Relaxed structures from a DFT study of interstitial F at the coincidence interface of C54 TiSi2(001) with N-terminated TiN(111)

They can include metastable forms and reference structures, such as a clean host or a free molecule. Learned potentials proposed many of the starting structures, and made any amorphous part.

A slab (FN76Si80Ti97), relaxed in r2SCAN with the first 59 atoms held:
254
Lattice="11.873 4.1324 0 2.3153 12.3972 0 0 0 33.91" pbc="T T F"
Ti 6.746 12.921 12.448
Ti 1.578 0.713 12.522
Ti 6.043 2.951 12.542
Ti 7.681 5.336 12.515
Ti 4.798 5.538 12.549
Ti 12.162 7.48 12.549
Ti 9.275 7.725 12.517
Ti 6.421 7.929 12.505
Ti 3.5 8.15 12.505
Ti 7.993 10.312 12.549
Ti 5.175 10.5 12.481
Ti 3.167 3.127 12.57
Ti 10.599 5.1 12.567
Ti 1.856 5.755 12.616
Ti 10.864 10.109 12.579
Ti 2.295 10.737 12.608
Ti 12.488 12.507 12.615
Ti 9.603 12.75 12.583
Ti 11.27 15.127 12.567
N 4.554 2.164 13.589
N 1.678 2.338 13.645
N 10.671 6.753 13.614
N 7.794 7.007 13.595
N 2.052 7.411 13.627
N 6.182 4.607 13.705
N 6.521 9.55 13.667
N 10.901 11.841 13.749
N 5.36 12.186 13.702
N 9.073 4.479 13.825
N 9.327 9.389 13.814
N 3.772 9.729 13.78
N 8.017 12.063 13.768
N 2.46 12.357 13.805
N 9.78 14.42 13.758
N 12.162 9.112 13.855
N 12.675 14.261 13.866
N 3.288 4.793 14.218
N 4.884 7.175 14.187
Si 6.691 12.444 15.05
Si 4.202 8.616 15.145
Ti 4.228 11.303 15.128
Ti 9.151 11.1 15.164
Ti 4.386 2.995 15.349
Si 9.044 5.598 15.298
Si 4.327 5.831 15.348
Ti 6.818 7.095 15.321
Ti 11.35 15.359 15.311
Si 1.913 1.937 15.376
Si 6.701 4.378 15.406
Ti 11.506 7.205 15.37
Si 9.211 8.439 15.38
Si 6.61 9.917 15.395
Si 11.436 12.152 15.444
Si 13.279 13.705 15.445
Si 9.079 14.273 15.39
Si 11.72 4.642 15.452
Ti 1.909 7.104 15.523
Si 11.635 9.757 15.483
Si 2.072 4.324 15.581
N 0.057 0.026 6.52
N 4.558 2.206 6.512
N 1.672 2.425 6.52
N 9.057 4.37 6.523
N 6.173 4.591 6.523
N 3.288 4.813 6.53
N 10.67 6.77 6.522
N 7.788 6.982 6.512
N 4.9 7.196 6.518
N 2.019 7.417 6.543
N 12.283 9.168 6.538
N 9.408 9.379 6.518
N 6.522 9.592 6.503
N 3.632 9.807 6.517
N 11.026 11.769 6.539
N 8.145 11.99 6.509
N 5.254 12.208 6.5
N 12.634 14.158 6.536
N 9.763 14.379 6.526
Ti 3.053 1.476 7.331
Ti 12.047 5.822 7.35
Ti 9.166 6.039 7.343
Ti 6.284 6.261 7.342
Ti 7.902 8.651 7.332
Ti 5.017 8.867 7.333
Ti 9.516 11.044 7.348
Ti 6.636 11.263 7.318
Ti 3.754 11.476 7.332
Ti 8.251 13.658 7.337
Ti 7.55 3.651 7.351
Ti 4.666 3.869 7.351
Ti 1.787 4.086 7.361
Ti 3.4 6.478 7.363
Ti 10.783 8.431 7.354
Ti 2.137 9.083 7.37
Ti 12.395 10.827 7.383
Ti 11.133 13.433 7.368
Ti 12.748 15.825 7.356
N 1.559 0.751 8.874
N 6.064 2.924 8.876
N 3.172 3.152 8.881
N 10.56 5.099 8.886
N 7.686 5.311 8.88
N 4.786 5.532 8.894
N 1.904 5.752 8.906
N 12.167 7.501 8.886
N 9.288 7.712 8.881
N 6.401 7.917 8.867
N 3.519 8.138 8.886
N 10.9 10.107 8.91
N 8.028 10.32 8.868
N 5.136 10.54 8.858
N 2.256 10.748 8.89
N 12.513 12.495 8.912
N 9.646 12.714 8.892
N 6.759 12.938 8.865
N 11.266 15.103 8.901
Ti 4.561 2.233 10.02
Ti 1.672 2.425 10.043
Ti 9.066 4.372 10.035
Ti 10.676 6.762 10.038
Ti 7.778 6.968 10.024
Ti 4.897 7.191 10.023
Ti 9.405 9.376 10.03
Ti 6.517 9.589 10.017
Ti 3.638 9.8 10.036
Ti 8.146 11.988 10.008
Ti 5.249 12.2 9.986
Ti 9.764 14.391 10.037
Ti 6.174 4.596 10.07
Ti 3.294 4.816 10.069
Ti 2.022 7.402 10.095
Ti 12.289 9.165 10.065
Ti 11.026 11.773 10.091
Ti 2.378 12.409 10.06
Ti 12.65 14.152 10.068
N 6.644 11.252 11.228
N 3.058 1.486 11.259
N 7.57 3.651 11.299
N 4.665 3.881 11.309
N 1.793 4.09 11.321
N 12.067 5.813 11.29
N 9.186 6.041 11.294
N 6.272 6.252 11.291
N 3.397 6.466 11.327
N 10.784 8.451 11.299
N 7.893 8.651 11.267
N 5.026 8.847 11.256
N 2.134 9.08 11.327
N 9.499 11.059 11.322
N 3.772 11.46 11.295
N 11.129 13.45 11.332
N 8.259 13.67 11.264
N 12.772 15.82 11.328
N 12.388 10.828 11.353
Ti 3.097 9.142 17.375
Ti 7.9 9.153 17.428
Si 3.059 11.846 17.447
Si 7.863 11.903 17.403
Ti 5.544 13.337 17.389
Ti 10.285 5.035 17.459
Ti 5.529 5.078 17.51
Si 3.238 6.419 17.54
Si 5.499 7.812 17.507
Si 10.286 10.533 17.512
Si 5.512 10.641 17.46
Ti 10.243 13.297 17.455
Si 12.649 14.765 17.525
Si 5.583 2.343 17.592
Si 0.862 2.352 17.589
Si 7.852 3.642 17.563
Si 3.19 3.653 17.584
Si 7.987 6.452 17.56
Si 10.256 7.734 17.559
Ti 12.716 9.178 17.661
Si 12.584 11.855 17.698
Si 7.963 10.562 19.544
Ti 0.794 0.864 19.605
Si 10.186 3.676 19.646
Si 3.18 7.775 19.632
Si 7.882 7.785 19.635
Ti 5.534 9.216 19.64
Ti 10.324 9.168 19.635
Si 3.199 10.549 19.582
Si 5.463 11.927 19.566
Si 10.268 11.896 19.642
Ti 7.848 13.283 19.644
Si 3.208 2.287 19.713
Si 0.829 3.576 19.726
Si 5.45 3.636 19.719
Ti 3.186 5.05 19.666
Ti 7.885 5.056 19.718
Si 10.335 6.425 19.651
Si 5.541 6.51 19.688
Ti 12.63 13.352 19.687
Si 10.232 14.713 19.688
Si 12.763 10.6 19.78
Si 11.402 5.498 21.71
Si 2.148 8.642 21.666
Si 11.578 8.625 21.695
Si 9.122 9.828 21.74
Ti 6.79 11.217 21.661
Si 4.271 12.536 21.686
Ti 13.767 15.35 21.724
Si 6.642 5.835 21.83
Ti 9.114 7.102 21.791
Si 6.806 8.572 21.787
Si 4.348 9.977 21.836
Si 9.087 12.599 21.761
Si 6.51 13.738 21.805
Si 11.384 14.005 21.848
Ti 6.669 3.012 21.9
Si 9.097 4.403 21.869
Si 4.368 4.585 21.9
Si 2.031 5.471 21.854
Ti 11.495 11.253 21.889
Ti 1.948 2.869 21.991
Ti 4.339 7.226 21.982
Si 11.305 7.078 23.464
Si 1.831 7.168 23.511
Si 4.285 2.844 23.554
Si 1.882 9.835 23.824
Si 9.181 13.751 23.84
Si 6.837 4.697 23.875
Si 9.171 8.559 23.885
Si 7.094 9.955 23.893
Ti 9.353 11.194 23.891
Ti 5.243 12.088 23.941
Si 9.057 5.724 24.036
Ti 6.813 7.31 24.014
Si 11.693 9.747 23.955
Ti 11.312 15.396 24.028
Si 4.856 9.197 24.108
Si 11.536 12.772 24.083
Si 13.835 16.37 24.063
Ti 2.902 4.918 24.251
Si 1.561 2.752 24.657
Si 5.151 5.62 25.4
Si 7.45 12.871 25.426
Ti 5.937 3.068 25.48
Si 3.494 10.509 25.579
Ti 3.255 7.86 25.672
Si 1.108 0.594 25.798
Ti 11.053 8.148 25.786
Si 8.287 8.243 26.097
Ti 10.066 13.08 26.12
Ti 12.819 14.371 26.091
Ti 10.346 4.862 26.163
Ti 7.629 5.575 26.15
Si 10.71 10.54 26.332
Si 8.355 10.788 26.344
Si 12.542 11.982 26.405
Si 8.334 3.176 26.641
F 3.908 7.576 27.313
Si 9.578 6.854 27.41

A slab (FN76Si80Ti97), relaxed in r2SCAN with the first 59 atoms held:
254
Lattice="11.873 4.1324 0 2.3153 12.3972 0 0 0 33.91" pbc="T T F"
Ti 6.746 12.921 12.448
Ti 1.578 0.713 12.522
Ti 6.043 2.951 12.542
Ti 7.681 5.336 12.515
Ti 4.798 5.538 12.549
Ti 12.162 7.48 12.549
Ti 9.275 7.725 12.517
Ti 6.421 7.929 12.505
Ti 3.5 8.15 12.505
Ti 7.993 10.312 12.549
Ti 5.175 10.5 12.481
Ti 3.167 3.127 12.57
Ti 10.599 5.1 12.567
Ti 1.856 5.755 12.616
Ti 10.864 10.109 12.579
Ti 2.295 10.737 12.608
Ti 12.488 12.507 12.615
Ti 9.603 12.75 12.583
Ti 11.27 15.127 12.567
N 4.554 2.164 13.589
N 1.678 2.338 13.645
N 10.671 6.753 13.614
N 7.794 7.007 13.595
N 2.052 7.411 13.627
N 6.182 4.607 13.705
N 6.521 9.55 13.667
N 10.901 11.841 13.749
N 5.36 12.186 13.702
N 9.073 4.479 13.825
N 9.327 9.389 13.814
N 3.772 9.729 13.78
N 8.017 12.063 13.768
N 2.46 12.357 13.805
N 9.78 14.42 13.758
N 12.162 9.112 13.855
N 12.675 14.261 13.866
N 3.288 4.793 14.218
N 4.884 7.175 14.187
Si 6.691 12.444 15.05
Si 4.202 8.616 15.145
Ti 4.228 11.303 15.128
Ti 9.151 11.1 15.164
Ti 4.386 2.995 15.349
Si 9.044 5.598 15.298
Si 4.327 5.831 15.348
Ti 6.818 7.095 15.321
Ti 11.35 15.359 15.311
Si 1.913 1.937 15.376
Si 6.701 4.378 15.406
Ti 11.506 7.205 15.37
Si 9.211 8.439 15.38
Si 6.61 9.917 15.395
Si 11.436 12.152 15.444
Si 13.279 13.705 15.445
Si 9.079 14.273 15.39
Si 11.72 4.642 15.452
Ti 1.909 7.104 15.523
Si 11.635 9.757 15.483
Si 2.072 4.324 15.581
N 0.057 0.026 6.519
N 4.558 2.206 6.512
N 1.672 2.425 6.52
N 9.057 4.37 6.523
N 6.173 4.59 6.523
N 3.288 4.813 6.53
N 10.67 6.77 6.522
N 7.788 6.981 6.512
N 4.9 7.196 6.518
N 2.019 7.417 6.543
N 12.283 9.168 6.538
N 9.408 9.379 6.518
N 6.522 9.592 6.503
N 3.632 9.807 6.517
N 11.026 11.769 6.539
N 8.145 11.99 6.509
N 5.254 12.208 6.5
N 12.634 14.158 6.536
N 9.763 14.379 6.526
Ti 3.053 1.477 7.331
Ti 12.047 5.822 7.349
Ti 9.166 6.039 7.343
Ti 6.284 6.261 7.342
Ti 7.902 8.651 7.332
Ti 5.017 8.867 7.333
Ti 9.516 11.044 7.347
Ti 6.636 11.263 7.317
Ti 3.754 11.476 7.332
Ti 8.251 13.658 7.337
Ti 7.549 3.651 7.351
Ti 4.666 3.869 7.351
Ti 1.787 4.086 7.361
Ti 3.4 6.478 7.363
Ti 10.783 8.431 7.354
Ti 2.137 9.083 7.37
Ti 12.395 10.826 7.383
Ti 11.133 13.433 7.368
Ti 12.748 15.825 7.355
N 1.56 0.751 8.874
N 6.064 2.924 8.875
N 3.172 3.152 8.88
N 10.56 5.099 8.886
N 7.686 5.311 8.879
N 4.786 5.532 8.894
N 1.904 5.752 8.906
N 12.167 7.501 8.886
N 9.288 7.712 8.881
N 6.401 7.917 8.867
N 3.519 8.138 8.886
N 10.9 10.106 8.91
N 8.028 10.32 8.867
N 5.136 10.54 8.858
N 2.256 10.748 8.89
N 12.513 12.495 8.912
N 9.646 12.714 8.891
N 6.759 12.938 8.865
N 11.265 15.103 8.901
Ti 4.561 2.233 10.019
Ti 1.671 2.425 10.042
Ti 9.066 4.372 10.035
Ti 10.676 6.762 10.038
Ti 7.778 6.968 10.024
Ti 4.897 7.191 10.023
Ti 9.405 9.376 10.03
Ti 6.517 9.588 10.017
Ti 3.638 9.8 10.036
Ti 8.146 11.987 10.008
Ti 5.249 12.2 9.985
Ti 9.764 14.391 10.037
Ti 6.174 4.596 10.07
Ti 3.294 4.816 10.069
Ti 2.022 7.401 10.095
Ti 12.288 9.165 10.065
Ti 11.026 11.773 10.091
Ti 2.378 12.409 10.059
Ti 12.65 14.152 10.068
N 6.644 11.252 11.228
N 3.058 1.486 11.259
N 7.57 3.651 11.299
N 4.665 3.881 11.309
N 1.793 4.089 11.32
N 12.067 5.813 11.29
N 9.186 6.041 11.294
N 6.273 6.253 11.291
N 3.397 6.466 11.327
N 10.784 8.451 11.298
N 7.893 8.651 11.267
N 5.026 8.847 11.255
N 2.135 9.081 11.327
N 9.498 11.059 11.322
N 3.772 11.46 11.295
N 11.13 13.45 11.332
N 8.259 13.67 11.264
N 12.772 15.82 11.328
N 12.389 10.828 11.353
Ti 3.097 9.149 17.4
Ti 7.9 9.147 17.434
Si 7.859 11.886 17.387
Ti 5.544 13.334 17.376
Ti 10.243 13.294 17.446
Ti 10.286 5.027 17.47
Ti 5.532 5.082 17.503
Si 3.24 6.443 17.545
Si 5.5 7.813 17.52
Si 10.288 10.524 17.507
Si 5.505 10.627 17.462
Si 3.053 11.843 17.467
Si 12.653 14.755 17.541
Si 0.86 2.339 17.597
Si 5.583 2.346 17.565
Si 7.858 3.645 17.563
Si 3.197 3.665 17.566
Si 7.986 6.446 17.565
Si 10.258 7.749 17.553
Ti 12.714 9.173 17.652
Si 12.581 11.859 17.698
Si 5.464 11.907 19.536
Ti 0.812 0.859 19.636
Ti 3.187 5.055 19.642
Si 10.306 6.456 19.619
Si 7.95 10.565 19.558
Si 10.248 11.89 19.613
Ti 7.866 13.274 19.584
Si 3.191 2.318 19.658
Si 0.814 3.576 19.731
Si 5.473 3.64 19.684
Si 10.235 3.657 19.698
Ti 7.899 5.048 19.723
Si 5.539 6.498 19.687
Si 3.128 7.793 19.684
Si 7.887 7.773 19.651
Ti 5.519 9.209 19.655
Ti 10.319 9.171 19.65
Si 3.183 10.568 19.671
Ti 12.622 13.34 19.712
Si 10.267 14.708 19.676
Si 12.764 10.588 19.763
Si 6.544 13.792 21.638
Si 11.36 5.636 21.651
Si 11.614 8.662 21.717
Ti 6.723 11.203 21.666
Si 9.028 12.543 21.738
Si 4.395 12.561 21.749
Si 4.411 4.534 21.819
Si 2.071 5.493 21.847
Si 6.656 5.824 21.838
Ti 9.148 7.088 21.849
Si 6.777 8.508 21.782
Si 2.09 8.704 21.79
Si 9.081 9.823 21.762
Ti 11.466 11.288 21.831
Ti 6.676 3 21.866
Si 9.111 4.359 21.869
Si 4.329 9.889 21.88
Si 11.393 13.994 21.858
Ti 13.81 15.446 21.9
Ti 1.959 2.921 22
Ti 4.308 7.175 21.973
Si 4.255 2.691 23.518
Si 0.733 0.933 23.641
Si 1.892 7.151 23.583
Si 11.167 7.293 23.608
Si 6.92 9.867 23.845
Si 8.989 13.737 23.768
Si 6.856 4.67 23.886
Si 11.611 9.993 23.898
Ti 9.215 11.148 23.948
Si 9.195 5.58 24.009
Si 9.052 8.6 23.956
Si 13.449 14.114 23.958
Ti 11.129 15.332 24.041
Ti 3.284 4.92 24.135
Ti 6.825 7.212 24.074
Si 4.76 8.847 24.065
Ti 4.834 11.467 24.06
Si 11.305 12.692 24.066
Si 1.408 3.279 24.823
Ti 5.815 3.038 25.448
Ti 13.422 16.188 25.528
Si 5.398 5.551 25.643
Ti 3.455 7.357 25.616
Si 3.34 10.003 25.631
Si 6.341 13.515 25.62
Si 7.199 11.34 25.718
Ti 10.917 8.666 25.773
Si 1.56 1.099 25.891
Si 8.552 7.593 26.075
Si 11.072 11.182 26.115
Ti 9.436 13.062 26.053
Ti 12.805 13.133 26.143
Ti 8.004 5.033 26.157
Si 10.429 6.174 26.22
Si 8.988 10.261 26.701
Si 11.103 15.066 26.653
F 2.114 7.528 27.014

A slab (N76Si80Ti97), relaxed in r2SCAN with the first 59 atoms held:
253
Lattice="11.873 4.1324 0 2.3153 12.3972 0 0 0 33.91" pbc="T T F"
Ti 6.746 12.921 12.448
Ti 1.578 0.713 12.522
Ti 6.043 2.951 12.542
Ti 7.681 5.336 12.515
Ti 4.798 5.538 12.549
Ti 12.162 7.48 12.549
Ti 9.275 7.725 12.517
Ti 6.421 7.929 12.505
Ti 3.5 8.15 12.505
Ti 7.993 10.312 12.549
Ti 5.175 10.5 12.481
Ti 3.167 3.127 12.57
Ti 10.599 5.1 12.567
Ti 1.856 5.755 12.616
Ti 10.864 10.109 12.579
Ti 2.295 10.737 12.608
Ti 12.488 12.507 12.615
Ti 9.603 12.75 12.583
Ti 11.27 15.127 12.567
N 4.554 2.164 13.589
N 1.678 2.338 13.645
N 10.671 6.753 13.614
N 7.794 7.007 13.595
N 2.052 7.411 13.627
N 6.182 4.607 13.705
N 6.521 9.55 13.667
N 10.901 11.841 13.749
N 5.36 12.186 13.702
N 9.073 4.479 13.825
N 9.327 9.389 13.814
N 3.772 9.729 13.78
N 8.017 12.063 13.768
N 2.46 12.357 13.805
N 9.78 14.42 13.758
N 12.162 9.112 13.855
N 12.675 14.261 13.866
N 3.288 4.793 14.218
N 4.884 7.175 14.187
Si 6.691 12.444 15.05
Si 4.202 8.616 15.145
Ti 4.228 11.303 15.128
Ti 9.151 11.1 15.164
Ti 4.386 2.995 15.349
Si 9.044 5.598 15.298
Si 4.327 5.831 15.348
Ti 6.818 7.095 15.321
Ti 11.35 15.359 15.311
Si 1.913 1.937 15.376
Si 6.701 4.378 15.406
Ti 11.506 7.205 15.37
Si 9.211 8.439 15.38
Si 6.61 9.917 15.395
Si 11.436 12.152 15.444
Si 13.279 13.705 15.445
Si 9.079 14.273 15.39
Si 11.72 4.642 15.452
Ti 1.909 7.104 15.523
Si 11.635 9.757 15.483
Si 2.072 4.324 15.581
N 0.057 0.026 6.52
N 4.558 2.206 6.512
N 1.672 2.425 6.52
N 9.057 4.37 6.523
N 6.173 4.59 6.523
N 3.288 4.813 6.53
N 10.67 6.77 6.522
N 7.788 6.981 6.512
N 4.9 7.196 6.518
N 2.019 7.417 6.542
N 12.283 9.168 6.538
N 9.408 9.379 6.518
N 6.522 9.592 6.503
N 3.632 9.807 6.517
N 11.026 11.769 6.539
N 8.145 11.99 6.509
N 5.254 12.208 6.5
N 12.634 14.158 6.536
N 9.763 14.379 6.526
Ti 3.053 1.477 7.331
Ti 12.047 5.822 7.349
Ti 9.166 6.039 7.343
Ti 6.284 6.261 7.342
Ti 7.902 8.651 7.332
Ti 5.017 8.867 7.333
Ti 9.516 11.044 7.347
Ti 6.635 11.263 7.317
Ti 3.754 11.476 7.332
Ti 8.251 13.658 7.337
Ti 7.55 3.651 7.351
Ti 4.666 3.869 7.351
Ti 1.787 4.086 7.361
Ti 3.4 6.478 7.363
Ti 10.783 8.431 7.354
Ti 2.137 9.083 7.37
Ti 12.395 10.826 7.383
Ti 11.133 13.433 7.368
Ti 12.748 15.825 7.355
N 1.559 0.751 8.874
N 6.064 2.924 8.876
N 3.171 3.152 8.881
N 10.56 5.099 8.886
N 7.687 5.311 8.88
N 4.786 5.532 8.894
N 1.904 5.752 8.906
N 12.167 7.501 8.886
N 9.288 7.712 8.881
N 6.401 7.917 8.867
N 3.519 8.138 8.885
N 10.9 10.107 8.911
N 8.028 10.32 8.868
N 5.136 10.54 8.857
N 2.256 10.748 8.89
N 12.513 12.495 8.912
N 9.646 12.714 8.892
N 6.759 12.937 8.865
N 11.265 15.103 8.9
Ti 4.56 2.233 10.02
Ti 1.671 2.424 10.042
Ti 9.066 4.372 10.035
Ti 10.677 6.762 10.038
Ti 7.778 6.968 10.024
Ti 4.896 7.191 10.023
Ti 9.405 9.376 10.03
Ti 6.517 9.588 10.017
Ti 3.638 9.8 10.036
Ti 8.145 11.988 10.007
Ti 5.249 12.2 9.986
Ti 9.763 14.391 10.037
Ti 6.174 4.596 10.07
Ti 3.294 4.816 10.069
Ti 2.022 7.401 10.095
Ti 12.288 9.165 10.065
Ti 11.026 11.773 10.091
Ti 2.378 12.409 10.06
Ti 12.65 14.153 10.068
N 6.644 11.252 11.228
N 3.058 1.486 11.259
N 7.57 3.651 11.299
N 4.665 3.881 11.309
N 1.793 4.089 11.32
N 12.067 5.813 11.29
N 9.186 6.041 11.294
N 6.272 6.253 11.291
N 3.397 6.466 11.327
N 10.784 8.451 11.299
N 7.893 8.651 11.267
N 5.026 8.847 11.255
N 2.134 9.081 11.327
N 9.498 11.059 11.322
N 3.772 11.46 11.295
N 11.13 13.45 11.332
N 8.259 13.67 11.264
N 12.772 15.82 11.328
N 12.388 10.828 11.353
Ti 3.097 9.144 17.387
Ti 7.899 9.151 17.438
Si 3.063 11.837 17.448
Si 7.861 11.887 17.401
Ti 5.544 13.328 17.386
Ti 10.289 5.034 17.464
Ti 5.528 5.077 17.498
Si 3.242 6.453 17.529
Si 5.502 7.818 17.513
Si 10.287 10.527 17.52
Si 5.522 10.635 17.477
Ti 10.241 13.296 17.452
Si 12.644 14.75 17.535
Si 5.581 2.324 17.555
Si 0.865 2.352 17.598
Si 3.195 3.647 17.561
Si 7.854 3.647 17.572
Si 7.988 6.441 17.568
Si 10.258 7.752 17.559
Ti 12.719 9.172 17.653
Si 12.577 11.855 17.7
Ti 0.821 0.846 19.602
Ti 3.192 5.065 19.598
Si 10.342 6.44 19.634
Si 7.892 7.776 19.647
Si 3.203 10.548 19.619
Si 7.939 10.577 19.576
Si 5.449 11.915 19.587
Si 10.236 11.895 19.638
Ti 7.853 13.286 19.602
Si 3.187 2.32 19.686
Si 5.5 3.618 19.653
Si 10.239 3.682 19.663
Ti 7.917 5.049 19.746
Si 5.548 6.474 19.672
Si 3.109 7.803 19.677
Ti 5.516 9.198 19.663
Ti 10.321 9.171 19.663
Ti 12.624 13.337 19.709
Si 10.274 14.709 19.701
Si 0.827 3.563 19.752
Si 12.755 10.584 19.771
Si 11.481 5.668 21.627
Si 4.44 4.478 21.666
Si 11.604 8.655 21.731
Ti 6.705 11.217 21.714
Si 6.516 13.771 21.683
Si 2.099 5.476 21.812
Ti 9.152 7.141 21.815
Si 6.79 8.508 21.778
Si 2.071 8.69 21.827
Si 9.055 9.85 21.76
Si 4.293 12.58 21.844
Si 9.011 12.577 21.761
Ti 13.829 15.382 21.757
Ti 6.688 3.024 21.891
Si 9.182 4.352 21.901
Si 6.661 5.819 21.871
Ti 4.325 7.17 21.884
Si 4.296 9.88 21.883
Ti 11.478 11.275 21.865
Si 11.398 13.998 21.873
Ti 1.894 2.924 22.207
Si 1.948 7.066 23.543
Si 4.136 2.624 23.619
Si 11.342 7.348 23.687
Si 6.834 9.847 23.841
Si 9.029 13.768 23.797
Ti 11.373 4.716 23.922
Si 9.012 5.756 23.95
Si 9.14 8.618 23.934
Si 6.846 4.673 23.965
Ti 3.808 5.085 23.966
Si 11.577 10.063 23.992
Ti 9.202 11.167 23.953
Ti 6.82 7.232 24.088
Si 4.677 8.744 24.059
Ti 4.507 11.369 24.115
Si 11.303 12.742 24.087
Si 13.687 14.533 24.102
Ti 11.193 15.332 24.11
Si 1.746 1.539 24.856
Si 1.628 3.97 24.898
Ti 5.788 3.066 25.505
Ti 3.529 7.082 25.524
Si 7.058 11.387 25.558
Si 6.31 13.599 25.629
Si 5.639 5.616 25.819
Si 10.905 6.173 25.808
Si 3.267 9.653 25.762
Ti 10.847 8.795 25.928
Si 8.376 7.997 26.11
Ti 9.113 12.993 26.129
Ti 8.205 5.232 26.212
Si 11.099 11.343 26.164
Ti 12.419 13.62 26.152
Si 8.887 10.428 26.731
Si 10.407 15.121 26.669
Si 9.815 6.922 27.66
